m-HfO2 (-101) slab in vacuum (P21/c, 8 cation layers), each surface carrying 1 added HCl per 35 Å² / r2SCAN+rVV10 (remark: not checked against measurements; sensitive to the arrangement of H; the k-mesh can miss a band edge) / ionisation energy (mean of both faces): 8.03 eV / electron affinity (mean of both faces): 3.46 eV / theoretical band gap (counting any surface states): 4.57 eV
freestanding (100)-oriented nonpolar Pbcn Hf0.5Zr0.5O2 thin film with a thickness of 6 cation layers, indexed on a 4.9 × 5.7 × 5.2 Å cell, Hf and Zr in alternate planes, in-plane lattice relaxed, with areas as cut, bare / r2SCAN+rVV10 (remark: the same calculation in HSE06 missed its lab check; the k-mesh can miss a band edge) / ionisation energy (from the bulk band edge, mean of both faces): 8.14 eV